compound & symmetry & method & remark & net magnetization [μB/atom] \\
\hline
Cu2HgSnTe3Se & Cm & r2SCAN & - & 0.00 \\
GaCu$_{8}$ & I4/mmm & r2SCAN+rVV10 & - & 0.00 \\
Be$_{5}$Te$_{3}$Se$_{2}$ & C2 & r2SCAN+rVV10 & - & 0.00 \\
MnMg$_{2}$SbO$_{6}$ & P1 & r2SCAN+U & - & 0.00 \\
NbTa$_{7}$Ag$_{4}$F$_{48}$ & P1 & r2SCAN+D4 & the magnetic order is undecided & 0.07 \\
NbSe2 & P63/mmc & vdW-DF-cx & - & 0.00 \\
Sc39N34 & P-3m1 & r2SCAN & - & 0.00 \\
Rh$_{23}$CrNb$_{8}$ & P4/mmm & r2SCAN & - & 0.07 \\
Cu2CdSnTe4 & I-42m & HSE06 & - & 0.00 \\
NaCl-type lanthanum monotelluride & - & r2SCAN+rVV10 & - & 0.00 \\
Ag2S & P21/c & LDA & - & 0.00 \\
TiScNaO$_{4}$ & Pmc2$_{1}$ & r2SCAN+rVV10 & - & 0.00 \\
SnPt$_{2}$Sc$_{2}$ & P4/mbm & r2SCAN & - & 0.00 \\
Li12AuPa3Se16 & C2 & r2SCAN & - & 0.00 \\
HfNbO₄ & No. 12 & r2SCAN & - & 0.00 \\
Ga$_{2}$ZnSiN$_{4}$ & I$\bar{4}$2m & r2SCAN & - & 0.00 \\